Simulation summary

At the HSE06 level, Cs2ThI6(10-10) (P-3m1) (7.2 Å film) shows a calculated smallest valence-to-conduction band gap at the same k-point of 4.188 eV.
According to LDA, CdZn2Te3(010) (Imm2) (13.2 Å film) has a calculated smallest valence-to-conduction band gap at the same k-point of 1.227 eV.
According to r2SCAN, In3GaP3Sb(010) (Amm2) (20.9 Å film) has a calculated smallest valence-to-conduction band gap at the same k-point of 0.450 eV.
At the PBEsol level, a slab model of the (100) surface of KLiS (about 13 Å thick, with Na for the outermost K) shows a calculated smallest valence-to-conduction band gap at the same k-point of 2.735 eV.
At the HSE06 level, Ga2Al3P4As(010) (Imm2) (3.9 Å film) shows a calculated smallest valence-to-conduction band gap at the same k-point of 2.894 eV.
At the HSE06+D3 level, a two-dimensional (2D) nanosheet of HfTiS2Se2 (C2/m) (2 layers) shows a calculated smallest valence-to-conduction band gap at the same k-point of 0.757 eV.
At the rev-vdW-DF2 level, a sheet of CoSI (C2/m) (2 layers) shows a calculated smallest valence-to-conduction band gap at the same k-point of 0.394 eV.
According to HISS, the (100) surface of CaInClBr2 (Cmcm) (8.5 Å film) has a calculated smallest valence-to-conduction band gap at the same k-point of 3.784 eV.
At the LDA level, the (110) surface of CsLiSeO4 (F-43m) (14.4 Å film) shows a calculated smallest valence-to-conduction band gap at the same k-point of 3.647 eV.
At the HSE03 level, MgZn2Se3(100) (I-4m2) (8.1 Å film) shows a calculated smallest valence-to-conduction band gap at the same k-point of 2.934 eV.
At the MGGAC level, RbAuTe (P6_3/mmc) shows a calculated smallest valence-to-conduction band gap at the same k-point of 0.218 eV.
At the HISS level, Ga3Al2P4Sb (Cm) shows a calculated smallest valence-to-conduction band gap at the same k-point of 1.844 eV and a hole effective mass mh* harmonically averaged over directions of 0.301 mₑ.
According to PBEsol, Ga2SSe2(010) (Cm) (11.3 Å film) has a calculated smallest valence-to-conduction band gap at the same k-point of 1.684 eV.
According to HSE06, HgGeSe(010) (P2_1/m) (9.9 Å film) has a calculated smallest valence-to-conduction band gap at the same k-point of 0.992 eV.
According to HSE06, MgIn2Se4 (I-42m) has a calculated smallest valence-to-conduction band gap at the same k-point of 1.993 eV.
At the HSE06 level, the (110) surface of chalcopyrite CuBSe2 (I-42d) (3.7 Å film) shows a calculated smallest valence-to-conduction band gap at the same k-point of 2.983 eV.